- Cu in Fm-3m, solute Mo on the (100) surface, unreconstructed, with the step along [011], on the vicinal (9 -1 1) surface with terraces 11.4 Å wide, one Mo per 7.6 Å of step, with Mo in place of a top-layer Cu atom at the step's foot: RPBE on rescaled PBEsol geometries (remark: relaxed with another moment than this method's) Mo magnetic moment 1.6 μB